Compound & Symmetry & Case & Theory & Result \\
\hline
FeAl2F9 & P-3m1 & - & RPBE+U & largest on-site spin moment 4.480 Bohr magnetons \\
Cs2MnSe2 & Ibam & in the unit cell of Cs2MnTe2 & PBEsol & largest on-site spin moment 4.225 Bohr magnetons \\
Ni2InSb3O8 & Ama2 & - & PBE+U & largest on-site spin moment 1.790 Bohr magnetons \\
Sb2FeGaO6 & R3 & (0001) plane strained biaxially by -4.5% & PBE & largest on-site spin moment 3.912 Bohr magnetons; E_strained − E_unstrained 44.09 meV atom⁻¹; half-trace of the in-plane stress tensor (compression negative) -12.50 GPa \\
MnHgSe2 & Cm & +3% strain applied along the [001] axis & LDA+U & largest on-site spin moment 4.469 Bohr magnetons \\
Mg2FeNi3O8 & R-3m & - & r2SCAN & largest on-site spin moment 3.940 Bohr magnetons \\
CdMnS2 & Cm & -1.6% strain applied along the [010] axis & LDA & largest on-site spin moment 4.461 Bohr magnetons \\
CdCrF4 & I4/mcm & +4.5% [110]/[001] shear strain & PBE & largest on-site spin moment 3.650 Bohr magnetons; E_strained − E_unstrained 2.578 meV atom⁻¹; shear stress component 1.364 GPa \\